First-principles data

| formula | symmetry | system | theory | remark | result | experiment |
|---|---|---|---|---|---|---|
| VNiSi | Imma | - | BEEF-vdW | - | density of states within about 0.2 eV of the Fermi energy 0.848 states/eV per atom | - |
| In$_{4}$Al$_{2}$AsP$_{5}$ | P3m1, trigonal | - | DFT-PBEsol | - | polycrystalline transverse sound velocity 2.842 km s⁻¹; Debye characteristic temperature from elastic data 326.9 K | - |
| Be$_{4}$MgSe$_{4}$Te | Imm2, orthorhombic | - | PET-OMat-S (machine-learned potential) | - | compression modulus 62 GPa | - |
| Sc$_{5}$SbBi$_{4}$ | Immm, orthorhombic | - | optB86b-vdW | doubtful: it includes the strain energy of another functional's geometry | heat of formation -0.79 eV/atom | - |
| InTi$_{2}$C | R3m, rhombohedral | - | DFT (r2SCAN) | - | minimum optical phonon frequency ω$_{min}$ at the Γ point (imaginary modes negative) 92.67 1/cm | - |
| Cs3In2I5 | C2/m | - | PET-MAD-S 1.6 (machine-learned potential) | - | heat of formation -1.36 eV/atom | - |
| LaSbO$_{3}$ | R3m, rhombohedral | - | DFT-PBEsol | - | computed bandgap 3.45 eV | - |
| ordered CdSe$_{0.5}$Te$_{0.5}$ | I$\bar{4}$2d, tetragonal | - | DFT-PBEsol | - | heat of formation -0.47 eV/atom | - |
| AuPd2Zn | P4/mmm | - | rMS-RPBEl | - | cell volume per atom 15.1 A^3/atom | - |
| tetragonal CsN$_{3}$ | I4/mcm, tetragonal | - | DFT (LDA) | - | computed minimum vertical band gap 4.131 eV | - |
| Au2Hg2Sc2TeS5 | P1 | - | PET-OMAD-S (machine-learned potential) | - | minimum optical phonon frequency ω$_{min}$ at the Γ point (imaginary modes negative) 24.74 1/cm | - |
| Sr$_{2}$AuO$_{2}$Cl | R$\bar{3}$m, rhombohedral | on the lattice of Sr2AuO2Br | r2SCAN50 | - | computed minimum vertical band gap 6.931 eV | - |
| WSTe | R3m, rhombohedral | at 1.5 GPa | HSE06+D3(BJ) | - | computed bandgap 0.98 eV | - |
| Ca$_{2}$CuO$_{2}$F$_{2}$ | I4/mmm, tetragonal | - | optB86b-vdW+U | - | cell volume per atom 12.6 A^3/atom | - |
| ordered Hf$_{0.25}$Ti$_{0.75}$N | I4/mmm, tetragonal | - | DFT-PBEsol | - | density of states within about 0.2 eV of the Fermi energy 0.402 states/eV per atom | - |
| CuAgB2S4 | I-4 | +1.2% biaxial strain in the (100) plane | hybrid DFT (HSE06) | - | unit cell dimension c 8.902 angstrom; crystallographic density D$_{x}$ 4.337 g/cm³; avg. NN distance r$_{NN}$ 2.066 angstrom; minimum first-shell distance around S 1.942 angstrom; longest S–neighbour distance in the first coordination sphere 1.967 angstrom; lattice strain perpendicular to the (100) planes -1.192 % | - |
| Zn3Sn3SbP5 | Cm | - | DFT (r2SCAN) | - | heat of formation -0.16 eV/atom | - |
| SnS2 | R-3m | +0.8% biaxial strain in the (0001) plane | r2SCAN+D3(BJ) | - | lattice constant a 3.689 angstrom; unit cell dimension c 53.28 angstrom; crystallographic density D$_{x}$ 4.353 g/cm³; avg. NN distance r$_{NN}$ 2.577 angstrom; minimum first-shell distance around Sn 2.577 angstrom; longest Sn–neighbour distance in the first coordination sphere 2.577 angstrom | unstrained SnS2 (18R, R-3m): a = 3.647, c = 53.118 Å; unstrained SnS2 (berndtite, P-3m1): density = 4.5 g/cm³ (synthetic) |
| Mn$_{2}$Co$_{3}$Al | Cmmm, orthorhombic | +1.5% biaxial strain in the (100) plane | MACE-MPA-0 (machine-learned potential) | without LO-TO splitting | top zone-centre optical mode 358 1/cm | - |
| ordered Mg$_{0.5}$Hg$_{0.25}$Zn$_{0.25}$S | P3m1, trigonal | at 4 GPa | DFT (r2SCAN) | without LO-TO splitting | top zone-centre optical mode 414 1/cm | - |
| ordered Mg$_{0.5}$Hg$_{0.5}$SnP$_{2}$ | I$\bar{4}$, tetragonal | -1.6% uniaxial strain along [001] | vdW-DF-cx | - | cell volume per atom 25.3 A^3/atom | - |
| MgLaZn | P$\bar{6}$2m, hexagonal | - | vdW-DF-cx | - | heat of formation -0.25 eV/atom | - |
| TiZrBi | I4/mmm, tetragonal | - | hybrid DFT (HSE06) | - | density of states within about 0.2 eV of the Fermi energy 0.761 states/eV per atom; elastic modulus C$_{11}$ 106.7 GPa; elastic modulus C$_{12}$ 80.72 GPa; elastic modulus C$_{13}$ 80.66 GPa; elastic modulus C$_{33}$ 208.3 GPa; elastic modulus C$_{44}$ -6.95 GPa | - |
| TiTa$_{5}$Pt$_{2}$ | P$\bar{4}$m2, tetragonal | - | DFT-PBEsol | - | cell volume per atom 16.7 A^3/atom | - |
| Pt2CoAl | P4/mmm | - | MACE-MPA-0 (machine-learned potential) | - | elastic modulus C$_{44}$ 116.0 GPa; Poisson's ratio (Hill) 0.318; v$_{L}$ (polycrystal) 4.956 km s⁻¹; polycrystalline transverse sound velocity 2.561 km s⁻¹; Debye characteristic temperature from elastic data 353.9 K | - |
| CsBaBr$_{3}$ | R$\bar{3}$c, rhombohedral | - | DFT (r2SCAN) | - | heat of formation -2.41 eV/atom | - |
| SnBaF₄ | P4/mmm | - | DFT-PBEsol | - | crystallographic density D$_{x}$ 5.203 g/cm³; avg. NN distance r$_{NN}$ 2.552 angstrom; lattice constant a 4.218 angstrom; unit cell dimension c 5.957 angstrom; mean bond length between the Sn site and its 8 nearest neighbours 2.537 angstrom | SnBaF4 (tetragonal, P4/nmm): density = 5.15 g/cm³ (X-ray density) |
| CsAuS2 | P4/mbm | - | PBEsol+D3(BJ) | - | heat of formation -0.68 eV/atom | - |
| NbCo$_{3}$Si$_{4}$ | R3, rhombohedral | - | DFT (r2SCAN) | - | heat of formation -0.24 eV/atom | - |
| ordered Hf$_{0.5}$Ti$_{0.5}$SnC$_{2}$ | P3m1, trigonal | - | optPBE-vdW | - | computed bandgap 1.09 eV | - |
| Hf$_{2}$CS | R3m, rhombohedral | - | OFR2 | doubtful: the average over energy may be far from the value at the Fermi level itself, and can even change the other way | density of states within about 0.2 eV of the Fermi energy 0.108 states/eV per atom | - |
| InSnF5 | Immm | -0.75% biaxial strain in the (001) plane | AM05 | - | energy relative to the unstrained structure 0.727 meV/atom; average of the two in-plane principal stresses (tension taken as positive) -0.769 GPa | - |